Calculated properties

tetragonal PdTl<sub>2</sub>Cl<sub>4</sub> [P4/mmm, tetragonal] was studied in r2SCAN+rVV10, where its Tl-projected mean phonon frequency equals 44 cm-1, its Pd-projected mean phonon frequency equals 149 cm-1 and its Cl-projected mean phonon frequency equals 170 cm-1.

Within r2SCAN+rVV10, Cl₆Cs₂Ta [Fm-3m] (remark: without LO-TO splitting) is found to have a highest phonon wavenumber at q = 0 (without LO–TO splitting) of 337 cm-1.

sphalerite zinc telluride was studied in r2SCAN, where its slope of the VB edge energy vs. temperature at T = 300 K in a fixed cell equals 0.14 meV/K, its shift of the valence band top due to zero-point vibrations in a fixed cell equals 21 meV and its electron–phonon renormalisation of the valence band maximum at 300 K with fixed lattice parameters equals 54 meV.

Holes in the valence band of tetragonal SnHg<sub>2</sub>SiP<sub>4</sub> [I-4, tetragonal] was studied in r2SCAN + SOC (remark: The undoped crystal's own electrons and holes change the coefficient by 10 μV/K or more up to 10¹⁸ per cm³ at 900 K, and the second set's often at heavier doping and lower temperature too. Those values hang on the gap, and on giving electrons and holes the same relaxation time. r2SCAN usually makes a gap too narrow. HSE06 gives these bands a gap of 1.17 eV), where its maximum power factor divided by relaxation time at 300 K equals 16 ×10¹⁰ W/(m K² s), its maximum power factor divided by relaxation time at 600 K equals 46 ×10¹⁰ W/(m K² s) and its maximum power factor divided by relaxation time at 900 K equals 73 ×10¹⁰ W/(m K² s).